At the HSEsol level, Pb2SnTiO6 in P4mm (-4.5% biaxial strain in the (001) plane, other dimensions held) shows a calculated VBM–CBM gap of 3.4 eV.